We ran HSE06+D3 on monoclinic PtS2Cl2 [C2/m] and found that its mean spacing of the layers is 6.838 Å.
When monoclinic TiPtSe4 [C2/m] is calculated with HSE06+D3, the mean spacing of the layers is 6.029 Å.
We ran rVV10 on In2HfSe3 [P21/m] and found that its mean spacing of the layers is 10.61 Å.
We ran HSE06+D3 on TiCl2 [C2/m] and found that its mean spacing of the layers is 6.394 Å.
We ran r²SCAN+D3(BJ) on Hf3Ti2S10 [C2/m] and found that its mean spacing of the layers is 5.809 Å.
We ran r²SCAN+D3(BJ) on monoclinic Hf3Zr2S5Se5 [Cm] and found that its mean spacing of the layers is 6.053 Å.
When monoclinic HfZrS2Te2 [P2/m] is calculated with r²SCAN+rVV10, the mean spacing of the layers is 6.511 Å.
When MnGeS4 [C2/m] is calculated with r²SCAN+rVV10, the mean spacing of the layers is 5.692 Å.
We ran r²SCAN+D3(BJ) on monoclinic PdCo2Ta4Se12 [C2/m] and found that its mean spacing of the layers is 6.535 Å.
When monoclinic Bi2In3SbTe9 [Cm] is calculated with HSE06+D3, the mean spacing of the layers is 10.29 Å.
When monoclinic Pt5Se7Te3 [Cm] is calculated with r²SCAN+D3(BJ), the mean spacing of the layers is 5.147 Å.
When RuSe2 [C2/m] is calculated with HSE06+D3, the mean spacing of the layers is 5.975 Å.
When Nb3WSe8 [Cm] is calculated with r²SCAN+D3(BJ), the mean spacing of the layers is 6.389 Å.
When monoclinic ScBi2SbSe6 [Cm] is calculated with HSE06+D3, the mean spacing of the layers is 9.773 Å.
We ran r²SCAN+D3(BJ) on monoclinic WSeTe [C2/m] and found that its mean spacing of the layers is 6.809 Å.
When monoclinic Ta2Mo3S10 [Cm] is calculated with r²SCAN+D3(BJ), the mean spacing of the layers is 6.030 Å.
We ran r²SCAN+D3(BJ) on VSnPtSe6 [Cm] and found that its mean spacing of the layers is 5.612 Å.
When monoclinic W2SnS4Se2 [Cm] is calculated with r²SCAN+D3(BJ), the mean spacing of the layers is 6.220 Å.
We ran HSE06+D3 on Mo2SSe2Te [Cm] and found that its mean spacing of the layers is 6.759 Å.
When Sc2BiSbTe6 [Cm] is calculated with HSE06+D3, the mean spacing of the layers is 10.37 Å.
When monoclinic NbWMoSe6 [Cm] is calculated with r²SCAN+D3(BJ), the mean spacing of the layers is 6.378 Å.
We ran r²SCAN+rVV10 on SnGeO3 [P21/c] and found that its mean spacing of the layers is 6.659 Å.